{"compound": "TlHCl4", "space_group": "C2/c, no. 15", "method": "r2SCAN+rVV10", "electrons per atom (filled shells, Tl 6s)": 1.0, "band centre from the valence band top (filled shells, Tl 6s) [eV]": -5.47, "electrons per atom (filled shells, Tl 6p)": 1.3, "electrons per atom (filled shells, H 1s)": 0.5, "band centre from the valence band top (filled shells, H 1s) [eV]": -4.71, "electrons per atom (filled shells, Cl 3p)": 5.3}
{"compound": "SrCa2YbSb2O", "space_group": "I4mm, no. 107", "method": "r2SCAN+rVV10", "electrons per atom (filled shells, Sb 5p)": 4.6, "band centre from the Fermi level (filled shells, Sb 5p) [eV]": -2.64, "electrons per atom (filled shells, O 2p)": 5.3, "band centre from the Fermi level (filled shells, O 2p) [eV]": -5.08}
{"compound": "Ta6VRu5", "space_group": "Cmmm, no. 65", "method": "r²SCAN", "electrons per atom (filled shells, Ta 5d)": 3.8, "band centre from the Fermi level (filled shells, Ta 5d) [eV]": -3.49, "electrons per atom (filled shells, V 3d)": 4.1, "band centre from the Fermi level (filled shells, V 3d) [eV]": -1.77, "electrons per atom (filled shells, Ru 4d)": 7.3, "band centre from the Fermi level (filled shells, Ru 4d) [eV]": -3.78}
{"compound": "YAgGe2", "space_group": "P4/mmm, no. 123", "method": "r²SCAN", "electrons per atom (filled shells, Ge 4p)": 2.7, "band centre from the Fermi level (filled shells, Ge 4p) [eV]": -2.87}
{"compound": "RhAuIn2", "space_group": "P4/mmm", "method": "r²SCAN", "electrons per atom (filled shells, Rh 4d)": 8.5, "band centre from the Fermi level (filled shells, Rh 4d) [eV]": -2.45, "electrons per atom (filled shells, Au 5d)": 9.6, "band centre from the Fermi level (filled shells, Au 5d) [eV]": -5.12, "electrons per atom (filled shells, In 5s)": 1.0, "band centre from the Fermi level (filled shells, In 5s) [eV]": -6.84}
{"compound": "Co5Ni6Pd", "space_group": "Cmmm, no. 65", "method": "r²SCAN", "electrons per atom (filled shells, Co 3d)": 7.7, "band centre from the Fermi level (filled shells, Co 3d) [eV]": -3.01, "electrons per atom (filled shells, Ni 3d)": 8.8, "band centre from the Fermi level (filled shells, Ni 3d) [eV]": -2.35, "electrons per atom (filled shells, Pd 4d)": 9.3, "band centre from the Fermi level (filled shells, Pd 4d) [eV]": -3.85}
{"compound": "La6Sn3N2", "space_group": "I4/mmm, no. 139", "method": "r²SCAN", "electrons per atom (filled shells, La 5d)": 1.7, "band centre from the Fermi level (filled shells, La 5d) [eV]": -1.96, "electrons per atom (filled shells, La 4f)": 0.2, "band centre from the Fermi level (filled shells, La 4f) [eV]": -1.66, "electrons per atom (filled shells, Sn 5s)": 1.4, "band centre from the Fermi level (filled shells, Sn 5s) [eV]": -6.63}
{"compound": "Y2Ru5InSi2", "space_group": "P4/mbm, no. 127", "method": "r²SCAN", "electrons per atom (filled shells, In 5p)": 2.2, "band centre from the Fermi level (filled shells, In 5p) [eV]": -2.64, "electrons per atom (filled shells, Si 3p)": 2.6, "band centre from the Fermi level (filled shells, Si 3p) [eV]": -3.92}
{"compound": "Y12Pd6Al", "space_group": "Im-3, no. 204", "method": "r²SCAN", "electrons per atom (filled shells, Y 4d)": 1.9, "band centre from the Fermi level (filled shells, Y 4d) [eV]": -1.52, "electrons per atom (filled shells, Pd 4d)": 9.3, "band centre from the Fermi level (filled shells, Pd 4d) [eV]": -3.57, "electrons per atom (filled shells, Al 3p)": 2.7, "band centre from the Fermi level (filled shells, Al 3p) [eV]": -1.43}
{"compound": "KCe2CuSe4", "space_group": "Cmcm, no. 63", "method": "r2SCAN+rVV10", "electrons per atom (filled shells, K 3p)": 6.0, "band centre from the valence band top (filled shells, K 3p) [eV]": -14.36, "electrons per atom (filled shells, Ce 5d)": 1.8, "electrons per atom (filled shells, Ce 4f)": 1.2, "band centre from the valence band top (filled shells, Ce 4f) [eV]": -0.23, "electrons per atom (filled shells, Cu 3d)": 9.7}
{"compound": "LiBaAs", "space_group": "P-6m2", "method": "r2SCAN+rVV10", "electrons per atom (filled shells, Ba 5p)": 6.0, "band centre from the valence band top (filled shells, Ba 5p) [eV]": -13.21, "electrons per atom (filled shells, As 4s)": 1.7, "band centre from the valence band top (filled shells, As 4s) [eV]": -9.14, "electrons per atom (filled shells, As 4p)": 4.9, "band centre from the valence band top (filled shells, As 4p) [eV]": -1.13}
{"compound": "LaAgSi2", "space_group": "P21/m, no. 11", "method": "r²SCAN", "electrons per atom (filled shells, Si 3p)": 2.9, "band centre from the Fermi level (filled shells, Si 3p) [eV]": -3.62}
{"compound": "SnSiTe3", "space_group": "C2/m", "method": "r2SCAN+rVV10", "electrons per atom (filled shells, Sn 5s)": 1.8, "band centre from the valence band top (filled shells, Sn 5s) [eV]": -6.22, "electrons per atom (filled shells, Sn 5p)": 2.1, "electrons per atom (filled shells, Si 3p)": 2.5, "electrons per atom (filled shells, Te 5s)": 1.8, "band centre from the valence band top (filled shells, Te 5s) [eV]": -11.26}
{"compound": "cobaltomenite (CoSeO3·2H2O)", "method": "r2SCAN+U", "electrons per atom (filled shells, O 2p)": 5.0, "band centre from the valence band top (filled shells, O 2p) [eV]": -3.79}
{"compound": "Fr4BiSbCl12", "space_group": "P4/mmm, no. 123", "method": "r2SCAN+rVV10", "electrons per atom (filled shells, Cl 3p)": 5.5, "band centre from the valence band top (filled shells, Cl 3p) [eV]": -2.43}
{"compound": "tetragonal RbCrF3 perovskite", "space_group": "I4/mcm", "method": "r2SCAN+U", "electrons per atom (filled shells, Rb 4p)": 6.0, "band centre from the valence band top (filled shells, Rb 4p) [eV]": -11.36, "electrons per atom (filled shells, Cr 3d)": 4.3, "band centre from the valence band top (filled shells, Cr 3d) [eV]": -1.81, "electrons per atom (filled shells, F 2p)": 5.7, "band centre from the valence band top (filled shells, F 2p) [eV]": -5.94}
{"compound": "La2Pt6P", "space_group": "C2/m", "method": "r²SCAN", "electrons per atom (filled shells, P 3p)": 3.4, "band centre from the Fermi level (filled shells, P 3p) [eV]": -5.46}
{"compound": "Am4Pd3Au", "space_group": "Pmm2, no. 25", "method": "r²SCAN", "electrons per atom (filled shells, Am 6d)": 1.7, "band centre from the Fermi level (filled shells, Am 6d) [eV]": -2.42, "electrons per atom (filled shells, Am 5f)": 6.7, "band centre from the Fermi level (filled shells, Am 5f) [eV]": -0.49, "electrons per atom (filled shells, Pd 4d)": 9.3, "band centre from the Fermi level (filled shells, Pd 4d) [eV]": -3.10}
{"compound": "Yb4Al6PoO12", "space_group": "I-43m", "method": "r²SCAN", "electrons per atom (filled shells, Po 6p)": 4.6, "band centre from the valence band top (filled shells, Po 6p) [eV]": -3.56, "electrons per atom (filled shells, O 2p)": 5.2, "band centre from the valence band top (filled shells, O 2p) [eV]": -6.74}
{"compound": "MnNi2Cu", "space_group": "I-4m2, no. 119", "method": "r²SCAN", "electrons per atom (filled shells, Mn 3d)": 5.6, "band centre from the Fermi level (filled shells, Mn 3d) [eV]": -2.92, "electrons per atom (filled shells, Ni 3d)": 8.9, "band centre from the Fermi level (filled shells, Ni 3d) [eV]": -1.77, "electrons per atom (filled shells, Cu 3d)": 9.7, "band centre from the Fermi level (filled shells, Cu 3d) [eV]": -3.18}
{"compound": "CuHg2GaSe4", "space_group": "I-42m, no. 121", "method": "r2SCAN+rVV10", "electrons per atom (filled shells, Cu 3d)": 9.8, "band centre from the Fermi level (filled shells, Cu 3d) [eV]": -1.67, "electrons per atom (filled shells, Hg 5d)": 10, "band centre from the Fermi level (filled shells, Hg 5d) [eV]": -7.05, "electrons per atom (filled shells, Ga 4s)": 1.1, "band centre from the Fermi level (filled shells, Ga 4s) [eV]": -7.90}
{"compound": "CsNa2SbO4", "space_group": "I-42m", "method": "r²SCAN", "electrons per atom (filled shells, Cs 5p)": 5.9, "band centre from the valence band top (filled shells, Cs 5p) [eV]": -6.00, "electrons per atom (filled shells, Sb 5s)": 0.7, "band centre from the valence band top (filled shells, Sb 5s) [eV]": -6.27, "electrons per atom (filled shells, Sb 5p)": 1.2, "band centre from the valence band top (filled shells, Sb 5p) [eV]": -2.83}
{"compound": "PrZnSbO", "space_group": "P4/nmm, no. 129", "method": "r²SCAN", "electrons per atom (filled shells, Pr 5d)": 1.4, "band centre from the valence band top (filled shells, Pr 5d) [eV]": -4.49, "electrons per atom (filled shells, Zn 3d)": 10, "band centre from the valence band top (filled shells, Zn 3d) [eV]": -7.80, "electrons per atom (filled shells, Sb 5s)": 1.7, "band centre from the valence band top (filled shells, Sb 5s) [eV]": -9.55}
{"compound": "Lu2V2O7", "space_group": "P1, no. 1", "method": "r2SCAN+U", "electrons per atom (filled shells, Lu 5d)": 1.2, "band centre from the valence band top (filled shells, Lu 5d) [eV]": -5.14, "electrons per atom (filled shells, Lu 4f)": 14, "band centre from the valence band top (filled shells, Lu 4f) [eV]": -3.97, "electrons per atom (filled shells, V 3d)": 3.0, "band centre from the valence band top (filled shells, V 3d) [eV]": -4.30}